DFT results

## orthorhombic HfZrO₄ (Cmmm), titanium at an interstitial site
r2SCAN results
net atomic charge of Ti from Bader analysis, defect charge state +4: 2.29 e
net atomic charge of Ti from Bader analysis, defect charge state +3: 2.01 e
net atomic charge of Ti from Bader analysis, defect charge state +2: 1.79 e
net atomic charge of Ti from Bader analysis, defect charge state +1: 1.54 e
net atomic charge of Ti from Bader analysis, defect charge state -1: 1.17 e
net atomic charge of Ti from Bader analysis, defect charge state -2: 1.05 e

## rhombohedral ZnInGaO₄ (R3m), arsenic-on-zinc substitution
r2SCAN results
remark: this charge state isn't settled
nearest-neighbor As-O distance (charge state +3): 1.72 Å
displacement of As from the lattice site in charge state +3: 0.03 Å
nearest-neighbor As-O distance (charge state +1): 1.84 Å
displacement of As from the lattice site in charge state +1: 0.10 Å

## tetragonal GeSi₃ (P4̄m2), nitrogen-on-germanium substitution, ordered phase of the alloy
DD-RSH-CAM results
nearest-neighbor N-Si distance (charge state +1): 2.01 Å
displacement of N from the lattice site in charge state +1: 0.02 Å
nearest-neighbor N-Si distance (charge state 0): 1.84 Å
displacement of N from the lattice site in charge state 0: 0.61 Å
nearest-neighbor N-Si distance (charge state -1): 1.82 Å
displacement of N from the lattice site in charge state -1: 0.80 Å

## gaseous AlCl2(SMe), name: dichloro(methanethiolato)aluminium
ωB97M-V without VV10//ωB97X-D3(BJ) results
remark: not checked against measurements
static electronic polarizability (αxx + αyy + αzz)/3: 12.7 Å³

## gas-phase reaction Sc(NiPr2)3 → Sc(NHiPr)(NiPr2)2 + propene
PBE0-D3(BJ) results
remark: not checked against measurements
ΔH_298K for the reaction: 76.9 kJ mol⁻¹
ΔrS(298 K, 1 bar): 213 J/(mol K)

## the aqueous cleavage of the Si-O bond of Si(OH)2F-OSiH3 (a cluster model of SiO2) by water (helped by acetic acid), 3 further explicit waters, etchant at 1 mol/L, associative path
r2SCAN-D4/SMD//B3LYP-D4 results
remark: this method missed its lab check
ΔG‡(25 °C, largest rise from reactants or any earlier minimum): 50.5 kJ mol⁻¹
common logarithm of the transition-state theory (TST) rate per bond per second in 1 molar etchant at 25 °C: 4.0

## a-In-Zn-O (cation ratio In:Zn = 1:1), Zn atom (neighbours O at 1.96, 1.97, 1.97 and 1.98 Å; nearest metal In at 2.94 Å; 2.2 Å from the defect) at an O vacancy (charge +2; the missing O was bonded to 2 In and 1 Zn; nearest metals In at 2.1 Å, Zn at 2.2 Å, In at 2.3 Å, Zn at 2.9 Å and In at 2.9 Å)
r2SCAN results
remark: such values missed their lab check; a learned potential made the glass
⁶⁷Zn NMR quadrupolar coupling parameter C_Q: -10.1 MHz
electric field gradient asymmetry parameter: 0.83

## gas-phase reaction NbHCl4 → NbCl4 + H
a collision-limit estimate on r2SCAN-D4//PBE0-D3(BJ) results
remark: not checked against measurements
log10 of the upper-bound first-order rate constant (s⁻¹) in the high-pressure limit at 200 °C: -5.1
log10 of the upper-bound first-order rate constant (s⁻¹) in the high-pressure limit at 300 °C: -1.3
log10 of the upper-bound first-order rate constant (s⁻¹) in the high-pressure limit at 400 °C: 1.3